## non-crystalline InGaZnO4, In atom (neighbours O at 2.09, 2.11, 2.14, 2.20, 2.23 and 2.37 Å; nearest metal In at 3.02 Å; 4.89 Å from the defect) at an O vacancy (charge +1; the missing O was bonded to 1 Ga and 2 Zn; nearest metals Zn at 1.8 Å, Zn at 2.6 Å, Ga at 3.5 Å, Zn at 3.6 Å and Zn at 3.6 Å)
LAK on r²SCAN geometries results
remark: not checked against measurements; a learned potential made the glass; it may ionize in a larger cell; the isotropic part lacks core polarization; this form is never the stable one in HSE06
isotropic ¹¹⁵In hyperfine coupling: 28.8 MHz
principal ¹¹⁵In hyperfine value (smallest in size): 27.4 MHz
principal ¹¹⁵In hyperfine value (middle in size): 27.7 MHz
principal ¹¹⁵In hyperfine value (largest in size): 31.2 MHz

## lutetium silicide LuSi (Cmcm), off-stoichiometric, +0.2 at.% Si
PBEsol + dilute-defect thermodynamics results
remark: the same calculation in r2SCAN missed its lab check on diffusion in compounds; a lower path may exist
effective activation energy at 300 °C of diffusion by the Si vacancy, formation plus migration (along b): 7.89 eV
effective activation energy at 300 °C of diffusion by the Lu antisite-vacancy pair, formation plus migration (along b): 13.10 eV
effective activation energy at 300 °C of diffusion by the Si antisite-vacancy pair, formation plus migration (along b): 2.75 eV
effective activation energy at 300 °C of diffusion by the divacancy, formation plus migration (along b): 5.78 eV

## amorphous Si3N4 with 4.3 NH2 and 4.3 NH per nm², MoF6 adsorbed on a full inhibitor layer of acetic acid (bound by AcOH + NH2* → C2H3O2* + NH3; 4.3 per nm²), less one molecule per cell,, 1.16 nm² cell, gas at 10 Pa
transition-state theory on rev-vdW-DF2//r²SCAN+rVV10 results
remark: not checked against measurements; one patch of a glass that a learned potential made; the slab has a lower form; with estimated vibrations
log10 of the equilibrium fractional coverage by the intact molecule, ignoring reactions (400 °C): -9.3

## amorphous HfO2 with 6.7×10¹⁴ OH/cm², dichlorobis(cyclopentadienyl)hafnium adsorbed on a full inhibitor layer of butanethiol (bound by BuSH + OH* → C4H9S* + H2O; 3.3 per nm²), surface cell area 1.19 nm²
transition-state theory on optB88-vdW//r²SCAN+rVV10 results
remark: not checked against measurements; one patch of a glass that a learned potential made; with estimated vibrations
Arrhenius activation energy of molecular desorption (250 °C): 0.91 eV
log10 of the rate constant of molecular desorption in s⁻¹ (150 °C): 6.7
log10 of the rate constant of molecular desorption in s⁻¹ (250 °C): 8.8
log10 of the rate constant of molecular desorption in s⁻¹ (350 °C): 10.2